NiAuPd3Al in P-6m2 / HSE06 (remark: doubtful) / density of states within about 0.2 eV of the Fermi level: 0.261 states/eV per atom
NbRu5Ge4 in P4/mmm, at the lattice parameters of NbRu5Si4 / r2SCAN+SOC / density of states within about 0.2 eV of the Fermi level: 0.363 states/eV per atom
Sn2TiSe3Te3 in P3m1 / r2SCAN+rVV10 / density of states within about 0.2 eV of the Fermi level: 0.222 states/eV per atom
Zr3VIn2C2 in P3m1 / r2SCAN / density of states within about 0.2 eV of the Fermi level: 0.378 states/eV per atom / shear modulus (Hill average): 90.00 GPa / Young's modulus (Hill average): 219.1 GPa / elastic constant C11: 259.2 GPa / elastic constant C12: 67.62 GPa / elastic constant C13: 66.61 GPa
Hf3Ge2 in P4/mbm / rev-vdW-DF2 / density of states within about 0.2 eV of the Fermi level: 0.718 states/eV per atom
Ta2MoOs in Fm-3m, +1.5% (111) biaxial strain / HSE06 / density of states within about 0.2 eV of the Fermi level: 0.150 states/eV per atom
MoPt in Pmma / revTPSS / density of states within about 0.2 eV of the Fermi level: 0.723 states/eV per atom / mean Fermi velocity: 3.736 10⁵ m/s
BaVCoP2 in I-4m2 / HSE06 (remark: doubtful) / density of states within about 0.2 eV of the Fermi level: 0.176 states/eV per atom / largest spin moment on one atom: 1.915 μB
Hf4PtPd in P4/mmm, +1.5% biaxial strain in the (001) plane, other dimensions held / PBEsol / density of states within about 0.2 eV of the Fermi level: 0.540 states/eV per atom / energy relative to the unstrained cell: 9.079 meV/atom / mean in-plane stress, positive in tension: 5.179 GPa
AuGa in P21/m / r2SCAN / density of states within about 0.2 eV of the Fermi level: 0.255 states/eV per atom
NiFe2Se4 in C2/m, -0.75% (001) biaxial strain / PBEsol / density of states within about 0.2 eV of the Fermi level: 0.769 states/eV per atom / spin polarisation near the Fermi level: 5.19 % / largest spin moment on one atom: 0.702 μB / energy relative to the unstrained cell: 1.048 meV/atom / mean in-plane stress, positive in tension: -1.478 GPa
TiTe in P-6m2 / PBEsol+SOC / density of states within about 0.2 eV of the Fermi level: 0.345 states/eV per atom / mean Fermi velocity: 1.905 10⁵ m/s
IrCo2PtAl4 in R-3m / r2SCAN / density of states within about 0.2 eV of the Fermi level: 0.245 states/eV per atom / spin polarisation near the Fermi level: 28.99 % / largest spin moment on one atom: 1.129 μB
Zr2O in P-3m1, at the lattice parameters of Ti2O / PBEsol / density of states within about 0.2 eV of the Fermi level: 0.557 states/eV per atom / mean Fermi velocity: 3.931 10⁵ m/s
B2 CoAl / rSCAN (remark: doubtful: the average over energy may be far from the value at the Fermi level itself, and can even change the other way) / density of states within about 0.2 eV of the Fermi level: 0.407 states/eV per atom
Sc4SeTe2 in R-3m / mBEEF / density of states within about 0.2 eV of the Fermi level: 0.899 states/eV per atom